Computed values

A fluorine substitutional on silicon in MoSi₂ (I4/mmm) was studied in RPBE (remark: not checked against measurements), where its E_f − E_f,min for F sites, Mo-rich limit bounded by zero native defect formation energy equals 0.00 eV, its E_f − E_f,min for F sites, Si-rich limit bounded by zero native defect formation energy equals 3.29 eV and its formation energy relative to the most stable F site, at the midpoint of the chemical potential range equals 0.00 eV.

Within r²SCAN ΔSCF on r²SCAN+rVV10 geometries, a surface O atom (bonded to La, and to Mo of the adsorbate; 1.8 Å above the adsorbate-free surface's top heavy atom) beside the adsorbed product of the step MoO2Cl2 → MoO2Cl* + Cl* on bare (0001)-oriented slab of hexagonal La₂O₃ (adsorption density 0.83 nm⁻²) (remark: its lab check passed, but had no case like this; the substrate's O line converged slowly; the product may have lower forms; a little less sure, as it converged slowly) is found to have an O 1s BE shift from the substrate signal of 1.21 eV and a final-state component of the O 1s CLS (referenced to the substrate line) of 0.15 eV.

Within LC-ωPBE-D3(BJ)/SMD//B3LYP-D4, Ge–Si bond cleavage in GeF₃-SiH₃ (a cluster model of SiGe) by HF₂⁻ in aqueous solution (associative attack at 1 molar etchant, with 3 more water molecules included explicitly) (remark: this method missed its lab check; ωB97M-V's barriers for Ge and SiGe are far above those from measured etch rates) is found to have a Gibbs free energy barrier at 25 °C (largest rise from the reactants or any preceding minimum) of 144.1 kJ mol⁻¹ and a log10 of the Eyring rate constant per bond (s⁻¹) at 25 °C and 1 M etchant of -12.5.

Within rev-vdW-DF2, Si* on Ir(211) is found to have a minimum adsorbate–surface Si–Ir distance of 2.42 angstrom.

Within rev-vdW-DF2, the bond scission of adsorbed CH₃CH(CH₃)O that gives CH₃C(CH₃)O* and H* on ruthenium (0001) (remark: this method missed its lab check) is found to have an E_a from the adsorbed reactant of 0.77 eV.

BH3 adsorbed on Rh(111) was studied in rev-vdW-DF2, where its minimum adsorbate–surface B–Rh distance equals 2.11 angstrom, its minimum adsorbate–surface H–Rh distance equals 1.80 angstrom and its intra-adsorbate B–H bond length equals 1.32 angstrom.

Within DFT-r2SCAN, an In atom (bonded to 6 O; to 4 O without the defect; 2.75 Å from the defect) at interstitial H (charge -1; as a hydroxyl; nearest metals In at 2.6 Å, In at 2.6 Å, In at 2.8 Å, In at 2.9 Å and In at 3.0 Å) in amorphous form of In₂O₃ (remark: such values missed their lab check, which had only other elements; a learned potential made the glass; it may ionize in a larger cell; metals trap two of the electrons, and in HSE06 such forms are almost never as stable as charge +1; includes a lasting rearrangement of the glass) is found to have an indium-115 quadrupolar coupling C_Q of -193 MHz and an EFG asymmetry parameter η of 0.74.

Within transition-state theory on HSE06-D3(BJ)//r²SCAN+rVV10 with a ωB97M-V cluster correction, the etch step (*O)SiF3 + HCl(g) + H2O(g) → *OH + H2O(g) + SiClF3(g) (HCl breaking the last Si-O back bond, with H2O as the proton's relay; once the site has reacted with 1 HF) on α-quartz SiO2(0001) with 9.7 geminal silanols per nm² (1.44 nm² cell) (remark: r2SCAN+rVV10 missed its lab check on barriers; a proton is already shared or passed in the adsorbed state; the products lie above the transition state) is found to have a log₁₀ of the surface reaction rate constant k (s⁻¹) from the adsorbed state at 25 °C of -11.1, a log₁₀ of the surface reaction rate constant k (s⁻¹) from the adsorbed state at 250 °C of -1.5 and a log₁₀ of the surface reaction rate constant k (s⁻¹) from the adsorbed state at 600 °C of 3.6.

an isolated neutral K–Ca atom pair (K → Ca (at rest), vs. E_lab, classical scattering on the repulsive part of V(r), lowest state found) was studied in scalar-relativistic r²SCAN (remark: not checked against measurements), where its stopping cross section due to elastic nuclear collisions at 198 eV equals 369 eV Å², its stopping cross section due to elastic nuclear collisions at 593 eV equals 605 eV Å², its stopping cross section due to elastic nuclear collisions at 1976 eV equals 938 eV Å² and its stopping cross section due to elastic nuclear collisions at 5927 eV equals 1230 eV Å².

the aqueous conversion of [WO(OH)3(H2O)2] (distorted octahedral, doublet) to [WO(OH)3(H2O)] (trigonal bipyramidal, doublet) (water in the balanced reaction taken as liquid) was studied in ωB97M-V/SMD//B3LYP-D4 with no outer waters (remark: not checked against measurements), where its ΔG⦵ at 25 °C equals -7.4 kJ mol⁻¹.

The reaction O(g) → O(surface) on Cu(100) surface carrying 3.9 adsorbed oxygen atoms per nm², with no termination before adsorption (1.01 nm² surface cell) was studied in rev-vdW-DF2//r²SCAN+rVV10 (remark: r2SCAN+rVV10 missed its lab check), where its mean energy of reaction for building up this coverage from zero equals -5.13 eV.

Within r²SCAN+rVV10//rev-vdW-DF2, the reaction AlCpCl2* → AlCl2* + (Cp)* on Al-terminated θ-CuAl2(001) (remark: this method puts whole depositions too far uphill) is found to have an energy of reaction with all species adsorbed separately of -0.08 eV.

Within LAK on r²SCAN geometries, a Zn atom (bonded to 4 O; to 3 O without the defect; 2.83 Å from the defect) at interstitial H (charge -1; as a hydroxyl; nearest metals Zn at 2.6 Å, Zn at 2.7 Å, Zn at 2.8 Å, In at 2.9 Å and In at 3.3 Å) in non-crystalline InGaZnO₄ formed by cooling at 270 kelvin per picosecond (remark: such values missed their lab check; a learned potential made the glass; metals trap two of the electrons, and in HSE06 such forms are almost never as stable as charge +1; includes a lasting rearrangement of the glass) is found to have a ⁶⁷Zn quadrupolar coupling constant C_Q of -33.6 MHz.

Within HSE06 (partly with r²SCAN force constants) + T-matrix and Boltzmann transport, a vanadium substitutional on silicon in 3C-SiC (F4̄3m) (defects of charge +1, ignoring scattering from mobile carriers) (remark: the same calculation in r2SCAN missed its lab check on dopants that give free carriers; the defect's scattering is probably a little low; may not be converged in the phonon mesh; from a small supercell, whose images affect the defect strongly) is found to have a n_defect for a 10% reduction in κ_L at 300 K of 7.5e+18 per cm³ and a n_defect for a 50% reduction in κ_L at 300 K of 1.4e+20 per cm³.

Within DFT-r2SCAN, a germanium substitutional on nickel in NiSi (Pnma) (remark: not checked against measurements) is found to have an E_f − E_f,min for Ge sites, Ni-rich limit bounded by zero native defect formation energy of 4.39 eV, an E_f − E_f,min for Ge sites, Si-rich limit bounded by zero native defect formation energy of 0.18 eV and a formation energy relative to the most stable Ge site, at the midpoint of the chemical potential range of 2.29 eV.

Within rev-vdW-DF2, an ordered monolayer of the alkene C12H7F17 (Ge-H* + R-CH=CH2 → Ge-CH2CH2R*, R = 1H,1H,2H,2H-perfluorodecyl) on H:Ge(100)-(2×1) with one Ge–H bond per dimer atom (grafting density 3.13 molecules/nm², 2 per simulation cell) is found to have a no. of gauche bonds in tails of 0 per cell, a mean number of surface anchoring bonds of 1 per molecule and an average adsorbate–substrate bond length d(C–Ge) of 2.00 angstrom.